am-InGaZnO₄, Zn atom (bonded to 4 O and 1 H; to 5 O without the defect; 2.21 Å from the defect) at an O vacancy holding one H (charge +1; as H on metal; the missing O was bonded to 2 In and 2 Zn; nearest metals In at 2.0 Å, Zn at 2.2 Å, Zn at 2.2 Å, In at 2.6 Å and Zn at 3.2 Å); r²SCAN (remark: such values missed their lab check; a learned potential made the glass); ⁶⁷Zn quadrupole coupling constant (C_Q): 22.4 MHz; asymmetry ηQ of the quadrupole coupling tensor: 0.16
non-crystalline Ga-Zn oxide of metal composition Ga:Zn = 1:2, Zn atom (bonded to 2 O and 1 H; to 4 O without the defect; 1.64 Å from the defect) at interstitial H (charge -1; as H on metal; nearest metals Zn at 1.6 Å, Zn at 1.6 Å, Zn at 2.6 Å, Zn at 2.8 Å and Zn at 3.5 Å); r²SCAN (remark: such values missed their lab check; a learned potential made the glass; usually not the lowest form at this charge; includes a lasting rearrangement of the glass); ⁶⁷Zn quadrupole coupling constant (C_Q): 56.7 MHz; asymmetry ηQ of the quadrupole coupling tensor: 0.34
non-crystalline Ga-Zn oxide of metal composition Ga:Zn = 1:5, Zn atom (bonded to 3 O at 1.85 to 1.98 Å), defect-free, melt-quenched sample 2; r²SCAN with semicore states (remark: such values missed their lab check; a learned potential made the glass); ⁶⁷Zn quadrupole coupling constant (C_Q): 51.2 MHz
non-crystalline In-Zn oxide of metal composition In:Zn = 1:3, Zn atom (bonded to 4 O at 1.93 to 2.08 Å), defect-free, melt-quenched sample 3; LAK on r²SCAN geometries (remark: such values missed their lab check; a learned potential made the glass); ⁶⁷Zn quadrupole coupling constant (C_Q): 18.0 MHz
amorphous indium gallium zinc oxide with an atomic ratio of In:Ga:Zn = 1:3:6, Zn atom (bonded to 4 O at 1.91 to 2.15 Å), defect-free, melt-quenched sample 2; HSE06 on r²SCAN geometries (remark: such values missed their lab check; a learned potential made the glass); ⁶⁷Zn quadrupole coupling constant (C_Q): 48.8 MHz
amorphous indium gallium zinc oxide with an atomic ratio of In:Ga:Zn = 1:3:2, Zn atom (with a share of the trapped electrons; neighbours O at 1.96, 2.05 and 2.07 Å; nearest metal In at 2.67 Å; 2.99 Å from the defect) at interstitial H (charge -1; as a hydroxyl; nearest metals Ga at 2.4 Å, Zn at 2.6 Å, In at 2.9 Å, Zn at 3.0 Å and Zn at 3.0 Å); r²SCAN (remark: such values missed their lab check; a learned potential made the glass; metals trap two of the electrons, and in HSE06 such forms are almost never as stable as charge +1; includes a lasting rearrangement of the glass); ⁶⁷Zn quadrupole coupling constant (C_Q): -17.2 MHz; asymmetry ηQ of the quadrupole coupling tensor: 0.61
amorphous indium gallium zinc oxide with an atomic ratio of In:Ga:Zn = 1:1:4, Zn atom (neighbours O at 1.95, 1.96 and 2.00 Å; H at 1.58 Å; nearest metal Zn at 2.81 Å; 1.58 Å from the defect) at an O vacancy holding one H (charge -1; as H on metal; the missing O was bonded to 4 Zn; nearest metals Zn at 1.5 Å, Zn at 1.7 Å, In at 2.1 Å, Zn at 2.7 Å and Zn at 3.3 Å); LAK on r²SCAN geometries (remark: such values missed their lab check; a learned potential made the glass; it may ionize in a larger cell; metals trap two of the electrons, and in HSE06 such forms are almost never as stable as charge +1; the sign means little, as η is near 1); ⁶⁷Zn quadrupole coupling constant (C_Q): 14.5 MHz; asymmetry ηQ of the quadrupole coupling tensor: 0.99
amorphous indium gallium zinc oxide with an atomic ratio of In:Ga:Zn = 2:1:2, Zn atom (neighbours O at 2.02, 2.03 and 2.06 Å; H at 1.63 Å; nearest metal Zn at 2.97 Å; 1.63 Å from the defect) at interstitial H (charge -1; as H on metal; nearest metals Zn at 1.6 Å, Ga at 1.8 Å, In at 3.0 Å, Zn at 3.5 Å and In at 3.5 Å); LAK on r²SCAN geometries (remark: such values missed their lab check; a learned potential made the glass; usually not the lowest form at this charge; includes a lasting rearrangement of the glass); ⁶⁷Zn quadrupole coupling constant (C_Q): 15.3 MHz; asymmetry ηQ of the quadrupole coupling tensor: 0.61
amorphous indium gallium zinc oxide with an atomic ratio of In:Ga:Zn = 2:2:1, Zn atom (bonded to 5 O; 3.77 Å from the defect) at interstitial H (charge -1; as a hydroxyl; nearest metals In at 2.5 Å, In at 2.7 Å, Ga at 2.8 Å, In at 2.8 Å and In at 2.9 Å); HSE06 on r²SCAN geometries (remark: such values missed their lab check; a learned potential made the glass; metals trap two of the electrons, and in HSE06 such forms are almost never as stable as charge +1); ⁶⁷Zn quadrupole coupling constant (C_Q): -30.5 MHz
amorphous indium gallium zinc oxide with an atomic ratio of In:Ga:Zn = 3:2:1, Zn atom (bonded to 4 O; 2.64 Å from the defect) at interstitial H (charge +1; as a hydroxyl; nearest metals Ga at 2.4 Å, In at 2.6 Å, Zn at 2.6 Å, Ga at 2.8 Å and In at 3.1 Å); HSE06 on r²SCAN geometries (remark: such values missed their lab check; a learned potential made the glass); ⁶⁷Zn quadrupole coupling constant (C_Q): 21.2 MHz
amorphous In-Zn oxide (In:Zn = 1:5), Zn atom (bonded to 4 O at 1.91 to 2.03 Å), defect-free, quenched sample 1; HSE06 on r²SCAN geometries (remark: such values missed their lab check; a learned potential made the glass); ⁶⁷Zn quadrupole coupling constant (C_Q): 23.0 MHz
amorphous In-Zn oxide (In:Zn = 1:1), Zn atom (bonded to 4 O; 2.43 Å from the defect) at interstitial H (charge -1; as a hydroxyl; nearest metals Zn at 2.2 Å, Zn at 2.4 Å, In at 2.6 Å, In at 2.6 Å and In at 2.7 Å); HSE06 on r²SCAN geometries (remark: such values missed their lab check; a learned potential made the glass; metals trap two of the electrons, and in HSE06 such forms are almost never as stable as charge +1; includes a lasting rearrangement of the glass); ⁶⁷Zn quadrupole coupling constant (C_Q): -18.2 MHz
amorphous In-Ga-Zn oxide (In:Ga:Zn = 1:1:2), Zn atom (bonded to 5 O at 2.01 to 2.18 Å), defect-free, quenched sample 3; r²SCAN (remark: such values missed their lab check; a learned potential made the glass); ⁶⁷Zn quadrupole coupling constant (C_Q): 15.2 MHz; asymmetry ηQ of the quadrupole coupling tensor: 0.16
amorphous indium gallium zinc oxide with an atomic ratio of In:Ga:Zn = 5:1:6, Zn atom (bonded to 4 O; 3.55 Å from the defect) at interstitial H (charge -1; as a hydroxyl; nearest metals Zn at 2.4 Å, Zn at 2.5 Å, In at 2.6 Å, In at 2.6 Å and In at 3.1 Å); HSE06 on r²SCAN geometries (remark: such values missed their lab check; a learned potential made the glass; it may ionize in a larger cell; metals trap two of the electrons, and in HSE06 such forms are almost never as stable as charge +1; includes a lasting rearrangement of the glass); ⁶⁷Zn quadrupole coupling constant (C_Q): -21.5 MHz
non-crystalline In-Zn oxide of metal composition In:Zn = 2:1, Zn atom (bonded to 4 O; 3.79 Å from the defect) at an O vacancy holding two H (charge 0; as two H on metals; the missing O was bonded to 4 In; nearest metals In at 2.1 Å, In at 2.2 Å, In at 2.7 Å, In at 3.0 Å and In at 3.5 Å); HSE06 on r²SCAN geometries (remark: such values missed their lab check; a learned potential made the glass; the structure isn't a minimum in HSE06); ⁶⁷Zn quadrupole coupling constant (C_Q): -11.7 MHz